Simulation summary

r2SCAN+rVV10 gives NaCuTe2 [P4/nmm] an energy width ΔE of the transparent range above the lowest plasmon resonance of 0.15 eV, a width of the photon-energy range with indefinite permittivity of 2.03 eV, a CIELAB chroma of 24, a lightness index L* of 78, a red–green coordinate a* of -5 and a b* (yellowness/blueness) of 23. r2SCAN+rVV10 predicts that YBr2 [I4/mmm] has an energy width ΔE of the transparent range above the lowest plasmon resonance of 0.00 eV, a width of the photon-energy range with indefinite permittivity of 0.71 eV, a CIELAB chroma of 43, a lightness index L* of 59, a red–green coordinate a* of 9 and a b* (yellowness/blueness) of 42.